[r2SCAN+rVV10] T-phase (P42/nmc) HfO2 (001) film with 6 layers of metal ions and vacuum on both sides, indexed in a 3.6 × 3.6 × 5.2 Å basis, double-sided HCl adsorption, 1 per side per 25 Å² cell (remark: not checked against measurements; the film left that phase as it relaxed, and what it became depends on the search): change from the bulk in the spacing between cation layers 1 and 2 (counted from the surface, mean of both faces) = 1.6 %, change from the bulk in the spacing between cation layers 2 and 3 (counted from the surface, mean of both faces) = 2.4 %, change from the bulk in the spacing between cation layers 3 and 4 (counted from the surface, mean of both faces) = 2.2 %
[r2SCAN+rVV10] slab model of the orthorhombic Pca21 Hf0.5Zr0.5O2 (101) surface (free-standing, 8 cation layers), c-axis polarization, plane-by-plane Hf/Zr alternation, top and bottom each with 1 × (2 Cl in place of one O) per 37 Å² cell (remark: not checked against measurements; it may have no barrier to the lower form; only metastable): change from the bulk in the spacing between cation layers 1 and 2 (counted from the polarization's positive face) = -11.2 %, change from the bulk in the spacing between cation layers 2 and 3 (counted from the polarization's positive face) = 3.7 %, change from the bulk in the spacing between cation layers 3 and 4 (counted from the polarization's positive face) = 2.9 %, change from the bulk in the spacing between cation layers 4 and 5 (counted from the polarization's positive face) = 1.1 %, change from the bulk in the spacing between cation layers 5 and 6 (counted from the polarization's positive face) = -0.7 %, change from the bulk in the spacing between cation layers 6 and 7 (counted from the polarization's positive face) = 6.0 %
[r2SCAN+rVV10] free-standing (0001) film of hexagonal La2O3, space group P-3m1, 4 cation layers thick, each face carrying 2 additional O as peroxide per 53 Å² cell, 2 × 2 lateral supercell, indexing cell 3.9 × 3.9 × 6.1 Å (remark: not checked against measurements): change from the bulk in the spacing between cation layers 1 and 2 (counted from the surface, mean of both faces) = 13.6 %, change from the bulk in the spacing between cation layers 2 and 3 (counted from the surface, mean of both faces) = 0.9 %
[r2SCAN+rVV10] freestanding ZnO thin film with (0001) orientation and 6 cation layers derived from the wurtzite structure (P63mc), (2×2) surface cell, NH2⁻ on the positive face and H⁺ on the negative face, 4 of each added per 36 Å² (remark: not checked against measurements): change from the bulk in the spacing between cation layers 1 and 2 (counted from the polarization's positive face) = -4.7 %, change from the bulk in the spacing between cation layers 2 and 3 (counted from the polarization's positive face) = 0.8 %, change from the bulk in the spacing between cation layers 3 and 4 (counted from the polarization's positive face) = 0.3 %, change from the bulk in the spacing between cation layers 4 and 5 (counted from the polarization's positive face) = 0.4 %, change from the bulk in the spacing between cation layers 5 and 6 (counted from the polarization's positive face) = 0.1 %